DFT results

Within PBEsol, GeSi3O8 in C2 (-0.8% [100] uniaxial strain) is found to have a longest O bond length in the first coordination shell of 1.762 Å.